First-principles data

ZnCr3O(PO4)3 (space group #11) / r²SCAN+U / mean Bader basin volume V_Bader of Zn: 11.1 Å3 / mean Bader basin volume V_Bader of Cr: 8.1 Å3 / mean Bader basin volume V_Bader of P: 2.8 Å3 / mean Bader basin volume V_Bader of O: 14.3 Å3
SrRhZnGa (space group #160) / r²SCAN / mean Bader basin volume V_Bader of Sr: 21.6 Å3 / mean Bader basin volume V_Bader of Rh: 26.8 Å3 / mean Bader basin volume V_Bader of Zn: 20.5 Å3 / mean Bader basin volume V_Bader of Ga: 20.1 Å3
Sr10(AsO4)6S (space group P-3) / r²SCAN / mean Bader basin volume V_Bader of Sr: 17.4 Å3 / mean Bader basin volume V_Bader of As: 7.7 Å3 / mean Bader basin volume V_Bader of O: 16.1 Å3 / mean Bader basin volume V_Bader of S: 37.0 Å3
C10H12CdN10O4S2 (space group P21/c) / r²SCAN+rVV10 / mean Bader basin volume V_Bader of Cd: 15.5 Å3 / mean Bader basin volume V_Bader of C: 8.4 Å3 / mean Bader basin volume V_Bader of O: 16.9 Å3 / mean Bader basin volume V_Bader of N: 14.1 Å3 / mean Bader basin volume V_Bader of H: 5.1 Å3 / mean Bader basin volume V_Bader of S: 30.5 Å3
YW2Si2 (space group #139) / r²SCAN / mean Bader basin volume V_Bader of Y: 14.9 Å3 / mean Bader basin volume V_Bader of W: 18.1 Å3 / mean Bader basin volume V_Bader of Si: 18.3 Å3
Nb5ZnSb2 (space group #140) / r²SCAN / mean Bader basin volume V_Bader of Nb: 16.6 Å3 / mean Bader basin volume V_Bader of Zn: 15.6 Å3 / mean Bader basin volume V_Bader of Sb: 23.5 Å3
MnRhSb (space group #216) / r²SCAN / mean Bader basin volume V_Bader of Mn: 12.9 Å3 / mean Bader basin volume V_Bader of Rh: 20.4 Å3 / mean Bader basin volume V_Bader of Sb: 23.5 Å3
Mg4MoPt15 (space group #123) / r²SCAN / mean Bader basin volume V_Bader of Mg: 4.9 Å3 / mean Bader basin volume V_Bader of Mo: 12.0 Å3 / mean Bader basin volume V_Bader of Pt: 18.1 Å3
Ca2IrCu3 (space group #166) / r²SCAN / mean Bader basin volume V_Bader of Ca: 13.0 Å3 / mean Bader basin volume V_Bader of Ir: 25.3 Å3 / mean Bader basin volume V_Bader of Cu: 16.4 Å3
Nb2Ru2In (space group #63) / r²SCAN / mean Bader basin volume V_Bader of Nb: 14.4 Å3 / mean Bader basin volume V_Bader of Ru: 18.6 Å3 / mean Bader basin volume V_Bader of In: 16.2 Å3
Cs2Li3GaS4 (space group Ibam) / r²SCAN / mean Bader basin volume V_Bader of Cs: 36.2 Å3 / mean Bader basin volume V_Bader of Li: 3.6 Å3 / mean Bader basin volume V_Bader of Ga: 12.4 Å3 / mean Bader basin volume V_Bader of S: 35.6 Å3
Ca3NiSn3 (space group #12) / r²SCAN / mean Bader basin volume V_Bader of Ca: 15.4 Å3 / mean Bader basin volume V_Bader of Ni: 21.4 Å3 / mean Bader basin volume V_Bader of Sn: 38.6 Å3
RbV5Se8 (space group #12) / r²SCAN / mean Bader basin volume V_Bader of Rb: 26.7 Å3 / mean Bader basin volume V_Bader of V: 10.6 Å3 / mean Bader basin volume V_Bader of Se: 28.1 Å3
Ti3TaC2 (space group #166) / r²SCAN / mean Bader basin volume V_Bader of Ti: 11.6 Å3 / mean Bader basin volume V_Bader of Ta: 19.5 Å3 / mean Bader basin volume V_Bader of C: 13.0 Å3
Ag3VCl2F6 (space group #12) / r²SCAN / mean Bader basin volume V_Bader of Ag: 20.2 Å3 / mean Bader basin volume V_Bader of V: 5.8 Å3 / mean Bader basin volume V_Bader of Cl: 26.3 Å3 / mean Bader basin volume V_Bader of F: 13.6 Å3
GdZnAl (space group P63/mmc) / r²SCAN / mean Bader basin volume V_Bader of Gd: 19.1 Å3 / mean Bader basin volume V_Bader of Zn: 24.0 Å3 / mean Bader basin volume V_Bader of Al: 19.9 Å3
CoTi3Te6 (space group R-3) / r²SCAN / mean Bader basin volume V_Bader of Co: 13.1 Å3 / mean Bader basin volume V_Bader of Ti: 11.2 Å3 / mean Bader basin volume V_Bader of Te: 33.5 Å3
SmCoGe (space group #62) / r²SCAN / mean Bader basin volume V_Bader of Sm: 18.5 Å3 / mean Bader basin volume V_Bader of Co: 15.6 Å3 / mean Bader basin volume V_Bader of Ge: 21.5 Å3
Lu(OH)2Cl (space group #62) / r²SCAN+rVV10 / mean Bader basin volume V_Bader of Lu: 11.9 Å3 / mean Bader basin volume V_Bader of O: 12.8 Å3 / mean Bader basin volume V_Bader of H: 2.1 Å3 / mean Bader basin volume V_Bader of Cl: 25.7 Å3
C6H5O2N (space group P-1) / r²SCAN+rVV10 / mean Bader basin volume V_Bader of C: 9.1 Å3 / mean Bader basin volume V_Bader of H: 4.9 Å3 / mean Bader basin volume V_Bader of O: 17.4 Å3 / mean Bader basin volume V_Bader of N: 13.7 Å3
Bi2Cu(SeO3)4 (space group #14) / r²SCAN+U / mean Bader basin volume V_Bader of Bi: 17.2 Å3 / mean Bader basin volume V_Bader of Cu: 13.1 Å3 / mean Bader basin volume V_Bader of Se: 17.9 Å3 / mean Bader basin volume V_Bader of O: 14.5 Å3
Ag3CuSb3Se8 (space group #166) / r²SCAN / mean Bader basin volume V_Bader of Ag: 19.0 Å3 / mean Bader basin volume V_Bader of Cu: 12.3 Å3 / mean Bader basin volume V_Bader of Sb: 21.5 Å3 / mean Bader basin volume V_Bader of Se: 27.5 Å3
Ce2Ru2In3 (space group Pnma) / r²SCAN / mean Bader basin volume V_Bader of Ce: 21.6 Å3 / mean Bader basin volume V_Bader of Ru: 23.2 Å3 / mean Bader basin volume V_Bader of In: 22.5 Å3
C12H12HgN6O8 (space group #2) / r²SCAN+rVV10 / mean Bader basin volume V_Bader of Hg: 19.7 Å3 / mean Bader basin volume V_Bader of C: 9.5 Å3 / mean Bader basin volume V_Bader of O: 15.4 Å3 / mean Bader basin volume V_Bader of N: 11.3 Å3 / mean Bader basin volume V_Bader of H: 4.6 Å3
PbInI3 (space group #148) / r²SCAN+rVV10 / mean Bader basin volume V_Bader of Pb: 27.0 Å3 / mean Bader basin volume V_Bader of In: 32.1 Å3 / mean Bader basin volume V_Bader of I: 52.7 Å3
Ca2CmNbO6 (space group #7) / r²SCAN / mean Bader basin volume V_Bader of Ca: 11.6 Å3 / average QTAIM atomic volume of Cm: 17.1 Å3 / mean Bader basin volume V_Bader of Nb: 8.8 Å3 / mean Bader basin volume V_Bader of O: 14.0 Å3
Sc4SnO (space group #15) / r²SCAN / mean Bader basin volume V_Bader of Sc: 16.7 Å3 / mean Bader basin volume V_Bader of Sn: 37.5 Å3 / mean Bader basin volume V_Bader of O: 12.1 Å3
MoNi2Pt9 (space group P4/mmm) / r²SCAN / mean Bader basin volume V_Bader of Mo: 11.9 Å3 / mean Bader basin volume V_Bader of Ni: 10.2 Å3 / mean Bader basin volume V_Bader of Pt: 16.0 Å3
Pr3Zn11 (space group #71) / r²SCAN / mean Bader basin volume V_Bader of Pr: 21.1 Å3 / mean Bader basin volume V_Bader of Zn: 18.1 Å3
MgCrAs2O7 (space group P21/c) / r²SCAN+U / mean Bader basin volume V_Bader of Mg: 4.9 Å3 / mean Bader basin volume V_Bader of Cr: 11.6 Å3 / mean Bader basin volume V_Bader of As: 7.4 Å3 / mean Bader basin volume V_Bader of O: 14.9 Å3
Mg2MoPt9 (space group P4/mmm) / r²SCAN / mean Bader basin volume V_Bader of Mg: 5.0 Å3 / mean Bader basin volume V_Bader of Mo: 12.0 Å3 / mean Bader basin volume V_Bader of Pt: 17.8 Å3
Zr2SeS2 (space group #15) / r²SCAN / mean Bader basin volume V_Bader of Zr: 13.5 Å3 / mean Bader basin volume V_Bader of Se: 28.6 Å3 / mean Bader basin volume V_Bader of S: 25.3 Å3